Calculated properties

A Zr_Ti center in h-Al₂Ti (on 1 of 12 sublattice sites) was studied in r²SCAN, where its energy of substitution equals -0.08 eV. A Sb_Mo center in MoTiS₂Te₂ [P6̄m2] (on 1 of 4 sublattice sites) was studied in rev-vdW-DF2, where its density of electronic states g(E) within roughly 0.4 eV on either side of the Fermi level equals 0.595 states/eV per atom. Within BEEF-vdW, Sn₄AuPt₂ [R3̄m] (remark: doubtful: it includes the strain energy of another functional's geometry) is found to have a formation energy per atom of -0.34 eV per atom. Within HSE06, a neutral Zr_Nb center in NbTiZr₂N₄ [P6̄m2] (72-atom supercell) is found to have a density of electronic states g(E) within roughly 0.4 eV on either side of the Fermi level of 0.295 states/eV per atom. A La_Sc center in ZnNiRuSc [F4̄3m] (on 1 of 8 sublattice sites) was studied in HSE06, where its density of electronic states g(E) within roughly 0.4 eV on either side of the Fermi level equals 0.394 states/eV per atom. Within PBEsol+DMFT, an Al_Ni center in NiMgSi₃ [C2/m] (on 1 of 10 sublattice sites) is found to have a largest long-lived d-shell local moment in the paramagnetic state of 0.025 μB and a largest instantaneous d-shell magnetic moment of 0.928 μB. Within PET-MAD-S 1.6 (machine-learned potential), In₂Rh₃Mg [P4/mmm] (remark: without LO-TO splitting) is found to have a highest optical phonon frequency at Γ of 307 cm^-1. A neutral Ta_Ti center in Ti₂WTa₃C₆ [P1̄] (24-atom supercell) was studied in HSE06, where its density of electronic states g(E) within roughly 0.4 eV on either side of the Fermi level equals 0.243 states/eV per atom. Within HSE06, a neutral P-on-Fe antisite in ThFe4P12 [Im-3] (34-atom cell) is found to have a theoretical max. energy gap near E_F of 0.977 eV and a theoretical energy gap between occupied and unoccupied states of 0.000 eV. Within HSE06, the LaBrI₂(001) surface [P2₁/m] (15.0 Å slab) is found to have an ionization energy of 7.18 eV. A neutral Agᵢ center in Ag₃RbSe₂ [P3̄m1] (36-atom supercell, referenced to the pure elements) was studied in GGA-PBEsol, where its ΔE_f equals 1.40 eV. the NiPdCoFe(110) surface [P4mm] (5.4 Å slab) was studied in vdW-DF-C09, where its E_vac − E_F equals 4.64 eV.